Simulation summary

monoclinic hafnium oxide, ($\mathrm{Si_{Hf}}$–$\mathrm{W_{Hf}}$) defect complex, charge +2, atom: O with 1 W at 1.87 Å and 2 Hf at 2.30 to 2.35 Å, 1.9 Å from the defect by DFT (r2SCAN) -> ground-state q$_{Bader}$(O) -1.15 e, Bader charge difference Δq of O (defective minus pristine crystal) 0.20 e